DFT results

Si0.5Ge0.5(100)-(2×1), with one Cl on each dimer atom, after adsorbing 3.3 O per nm², 1.23 nm² cell by r2SCAN+rVV10 (remark: a rebuilt layer, which a real surface needn't reach; one random arrangement of the alloy; this method missed its lab check on level shifts) → valence band maximum of the slab's upper half relative to vacuum -6.29 eV, LUMO level of the upper half of the slab relative to vacuum -4.84 eV
a-Si3N4 with 4.3 NH2 sites and 4.3 NH sites per nm² of surface, Cl atom (bonded to Ta; accepting an H bond from N; one of 5 alike) of intact adsorbed TaCl5, coverage 0.86 per nm² by r2SCAN ΔSCF on r2SCAN+rVV10 geometries (remark: its lab check passed, but had no case like this; one small patch, and a learned potential made the glass; the surface is metastable, as it has a lower form; a bond of the surface opens) → Cl 2p3/2 binding energy (referenced to the vacuum level of the adsorbate-free surface, calibrated to one measured line) 202.56 eV
zinc telluride (F-43m, no. 216), (111) CTB, a rotation twin, under 2% compressive biaxial strain in the plane by LDA on r2SCAN geometries → fault-induced potential step ΔV (electron potential energy), crossing towards the cation face -0.018 eV
gas-phase dissociative ionization e⁻ + Ta(NMe2)3 → Ta(NMe2)2 + NMe2⁺ + 2 e⁻ by PBE0-D3(BJ)//ωB97X-D3(BJ) (remark: not checked against measurements; a ground state's spin is unsure; the ion is taken intact, though it has a lower isomer) → 0 K thermochemical limit for the reaction 12.33 eV
amorphous phase of In-Ga-Zn-O with 3:1:1 cation stoichiometry, O atom (bonded to 3 In and 1 Zn; 3.02 Å from the defect) at an O vacancy (charge 0; the missing O was bonded to 2 In and 1 Ga; nearest metals Ga at 1.6 Å, In at 1.9 Å, In at 2.6 Å, In at 3.5 Å and In at 3.7 Å) by r²SCAN (remark: such values missed their lab check; a learned potential made the glass; it may ionize in a larger cell) → ¹⁷O C_Q 2.58 MHz, η (EFG) 0.51
amorphous SiO2 with 4.1×10¹⁴ OH/cm², reaction O-H* + O-SiH(NMe2)2* → (O)2SiH(NMe2)* + HNMe2 (later ligand exchange; following O-H* + SiH(NMe2)3 → O-SiH(NMe2)2* + HNMe2; the grafted Si is bonded to one O of the surface), 1.45 nm² cell by rev-vdW-DF2//r2SCAN+rVV10 (remark: not checked against measurements; one patch of a glass that a learned potential made) → reaction energy including product desorption 0.31 eV, reaction energy to the adsorbed products, before desorption -0.06 eV, desorption energy of the volatile product 0.37 eV
gaseous Ta(NtBu)Br3, name: tribromo(tert-butylimido)tantalum by binary-encounter-Bethe (BEB) theory on Hartree-Fock orbitals with an ωB97M-V threshold (remark: not checked against measurements; Hartree-Fock's electronic state may differ from DFT's) → peak total electron-impact ionisation cross-section 27.3 Å², E(σ_max) for electron-impact ionization 70 eV
Rb2LaNb2O7 (rubidium lanthanum niobium oxide) (Cmcm, no. 63), r2SCAN structure, axes c < b < a by HSE06 → Sharvin conductance per unit area through the (111) plane 0.188 ×10¹⁵ S/m²
amorphous InGaZnO4 quenched at 3 K/ps, In atom (bonded to 5 O at 2.05 to 2.22 Å), defect-free, quenched sample 7 by LAK on r2SCAN geometries (remark: such values missed their lab check, which had only other elements; a learned potential made the glass) → C_Q (e²qQ/h) of ¹¹⁵In 103 MHz
α-Ga2O3 (R-3c), Hf on Ga's site, charge +1, no free-carrier scattering, 1e20 defects/cm³, 300 K, relaxation-time approximation by HSE06 (partly with r2SCAN force constants) + T-matrix and Boltzmann transport (remark: the same calculation in r2SCAN missed its lab check on dopants that give free carriers; the defect's scattering is probably a little low) → cut-off frequency below which phonon modes account for 50% of the lattice heat conduction 2.4 THz, phonon MFP Λ at κ_cum/κL = 50% 51 nm
amorphous InZnO_x (In/Zn = 1/1), O atom (of a hydroxyl; neighbours Zn at 1.96 Å (which has 5 O), Zn at 2.05 Å (4 O), In at 2.25 Å (5 O); H at 0.976 Å; 0.98 Å from the defect) at interstitial H (charge +1; as a hydroxyl; nearest metals Zn at 2.3 Å, Zn at 2.5 Å, In at 2.7 Å, Zn at 2.7 Å and In at 2.9 Å), 1 eV broadening, energy scale calibrated to ZnO's measured peak by r2SCAN with a full core hole (remark: not checked against measurements; a learned potential made the glass; includes a lasting rearrangement of the glass) → maximum cross-section σ_max of the 1st of 2 O K-edge absorption peaks 1.39 Mb, O K-edge XAS peak cross-section (peak 2 of 2) 0.47 Mb
pyridine adsorbed on θ-TaN(0001), with a full layer of NH in the places of the next N, coverage 1.12 per nm², intact by r2SCAN+rVV10 (remark: an idealized termination) → adsorbate net charge from Bader analysis 0.00 e, work function change upon adsorption -0.03 eV
gaseous FeCp(NH2), name: amido(cyclopentadienyl)iron by ωB97M-V//ωB97X-D3(BJ) (remark: spin-contaminated) → N 2p AO contribution to the ionized MO (vertical ionization) 48 %, C 2p AO contribution to the ionized MO (vertical ionization) 34 %, Fe 3d AO contribution to the ionized MO (vertical ionization) 17 %, r_rms of the orbital vacated on vertical ionisation 2.1 Å
silver substituted for silicon at the (011) twin boundary in C54-structured TiSi2, one solute atom per 1.13 nm², with a the shortest axis and c the longest by PBEsol (remark: not checked against measurements; the fracture surfaces are metastable) → free-surface minus interface segregation energy per solute atom (Rice-Wang, negative = embrittling), with the most stable site on either fracture surface -1.78 eV
gas-phase reaction CH3NCNCH3 → CH3NC + CH3N by r2SCAN-D4//PBE0-D3(BJ) (remark: not checked against measurements) → ΔrH(298 K) 333.5 kJ mol⁻¹
He–As pair (neutral atoms, isolated), lowest electronic state found, relative to the separate atoms by scalar-relativistic PBE0 (remark: not checked against measurements) → V(r = 0.3 Å) 553.8 eV, V(r = 0.35 Å) 384.4 eV, V(r = 0.4 Å) 279.1 eV, V(r = 0.45 Å) 209.2 eV, V(r = 0.5 Å) 159.6 eV, V(r = 0.6 Å) 94.84 eV
rutile TiO2 with 2 Y for Ti and 1 O vacancy in 8 formula units, lowest arrangement found, (110) film clamped to the lattice of IrO2, space group Cm, the ideal rutile cell's axes a ≤ b by PBEsol (remark: not checked against measurements; the rutile cell is partly reconstructed; functionals disagree on how polar it is; for one orientation of the dopants; undoped rutile TiO2 comes out much too soft; includes local shifts around the defects) → mean Ti polar displacement ⟨ua⟩ 0.096 Å, average b-axis polar displacement of titanium atoms 0.031 Å, average polar shift of Ti in the c direction 0.000 Å
dissociation of adsorbed Al(C2H5)Cl2 into adsorbed Al(C2H5)Cl and Cl on the Al/Sc-terminated Al3Sc(111) surface by rev-vdW-DF2 → Al–Cl distance in the transition state, breaking bond 3.32 Å, modulus of the imaginary harmonic frequency of the transition structure on a rigid slab 41 cm-1, net atomic Bader charges summed over the adsorbate in the transition state -1.24 e, ZPE(TS) − ZPE(reactant state) -0.01 eV
cubic SrTiO3 (Pm-3m), C on Ti's site by DD-RSH-CAM (remark: the carriers may be the host's own; a charge may not be stable) → trap level Et − Ev (+4/0) 1.55 eV, trap depth Ec − Et (+4/0) 2.72 eV
amorphous ZrO2 layer between Pt(111) electrodes by PBEsol (remark: one small model of the interface) → number of electrons gained by the electrode per unit interface area from Bader analysis 0.69 per nm²
gaseous WH3, name: tungsten trihydride by ωB97M-V//ωB97X-D3(BJ) → spin multiplicity of the ground state 4
Ne–Ca pair (neutral atoms, isolated), lowest electronic state found, relative to the separate atoms by scalar-relativistic MP2 (remark: not checked against measurements) → V(r = 2.6 Å) 0.291 eV, V(r = 2.8 Å) 0.208 eV, V(r = 3 Å) 0.146 eV, V(r = 3.25 Å) 0.089 eV, V(r = 3.5 Å) 0.051 eV
gaseous AuCl(PMe3), name: chloro(trimethylphosphine)gold by ωB97M-V//ωB97X-D3(BJ) (remark: not checked against measurements; the ion is at best metastable) → anion VDE (anion is a weakly bound complex of fragments) 2.44 eV
CH3C(O)2CHC(CH3)O* → acac* + O* on the Co(0001) surface, acac: acetylacetonate by harmonic transition-state theory on rev-vdW-DF2 (remark: this method missed its lab check on barriers) → decadic logarithm of the forward rate coefficient in s⁻¹ at 200 °C 12.0, decadic logarithm of the forward rate coefficient in s⁻¹ at 300 °C 12.2, decadic logarithm of the forward rate coefficient in s⁻¹ at 400 °C 12.3, log10 of the reverse rate constant in s⁻¹ at 300 °C, per site at unit coverages 4.5